Crystal, Space group, System, Functional, Surface energy [J/m²]
alpha-Sc, -, "(10-10) face, Sc-terminated, with Sc beneath", r2SCAN, 1.37
Ga2La3Pt4, C2/m, "(010) face, Ga2La3Pt4-terminated, with Ga2La3Pt4 beneath", r2SCAN, 1.25